tetragonal-phase (P4mm) PbTiO3(001) with RuO2-terminated SrRuO3(001) top and bottom contacts shorted together, 17 cation planes thick, ending in PbO, cubic perovskite SrRuO3 strained to fit the film, abrupt single-domain model, with Ba in place of all the outermost cations at its top interface by r²SCAN+rVV10 (remark: not checked against measurements; carriers spilled into the film in r2SCAN+rVV10, so barriers and fields reflect a pinned band edge, not the interface; sensitive to spin; a band edge is near the Fermi level in r2SCAN+rVV10, so carriers may spill into the film; such voltages were far off in lab checks, mostly with the wrong sign) -> built-in voltage (top electron barrier minus bottom, at zero displacement field) -0.10 V
MFM capacitor at 0 V (ferroelectric: tetragonal P4mm PbTiO3 (001), both electrodes: Pt (001)), 17 cation planes thick, ending in TiO2, fcc Pt strained to fit the film, abrupt single-domain model, with Zr in place of all the outermost cations at its top interface by RPBE on r²SCAN+rVV10 geometries (remark: not checked against measurements; a band edge is near the Fermi level in r2SCAN+rVV10, so carriers may spill into the film; such voltages were far off in lab checks, mostly with the wrong sign) -> built-in voltage (top electron barrier minus bottom, at zero displacement field) 0.34 V
orthorhombic (Pca2_1) Hf0.5Zr0.5O2(111) ferroelectric capacitor with Ru(0001) electrodes at zero bias, 6 cation planes thick, ordered alloy, hcp Ru strained to fit the film, abrupt single-domain model, polarization counted from cubic fluorite, with 1/2 N added for each outermost cation at its top interface by RPBE on r²SCAN+rVV10 geometries (remark: not checked against measurements; such voltages were far off in lab checks, mostly with the wrong sign) -> built-in voltage (top electron barrier minus bottom, at zero displacement field) 0.16 V
orthorhombic (Pca2_1) Hf0.5Zr0.5O2(001) ferroelectric capacitor with Mo(110) electrodes at zero bias, 8 cation planes thick, ordered alloy, bcc Mo strained to fit the film, abrupt single-domain model, polarization counted from cubic fluorite, with La in place of all the outermost cations and 1/2 O removed for each outermost cation at its top interface by PBEsol on r²SCAN+rVV10 geometries (remark: not checked against measurements; such voltages were far off in lab checks, mostly with the wrong sign) -> built-in voltage (top electron barrier minus bottom, at zero displacement field) 0.39 V
wurtzite Al0.67Sc0.33N(0001) capacitor with short-circuited Pt(111) electrodes, 8 cation planes thick, ordered alloy with zigzag chains of the rarer cation, fcc Pt strained to fit the film, abrupt single-domain model, with 1/3 N removed for each outermost cation at its top interface by RPBE on r²SCAN+rVV10 geometries (remark: not checked against measurements; a band edge may be pinned at the Fermi level; such voltages were far off in lab checks, mostly with the wrong sign) -> built-in voltage (top electron barrier minus bottom, at zero displacement field) -0.92 V